Computed values

Cd₂BaK₂Te₄ (C2/m) by DFT-r2SCAN → r2SCAN band gap without spin-orbit coupling 1.61 eV